r2SCAN+rVV10 on rescaled rev-vdW-DF2 geometries run on phosphorus atom adsorbed on the Si termination of Mo3Si(110), lowest-energy site at a coverage of 1.5 P/nm² (remark: the same calculation in rev-vdW-DF2 missed its lab check on pure metals) finished: P chemisorption energy (gas ref. PH3 − 3/2 H2, exothermic negative) = -1.23 eV
HSE06 run on an N vacancy with added 2 H near the interface of Al2SiO5 on GaN(0001), 1.5 Å into the GaN from interface 1, the Ga face, (0001), of GaN against Al2SiO5 (remark: one site in one model; the defect moves or rebonds away from this site; its depth differs with its charge; not checked against measurements) finished: passivation energy gain relative to 2 free H atoms (positive = bound), for charge +1 both with and without the added atoms = 4.43 eV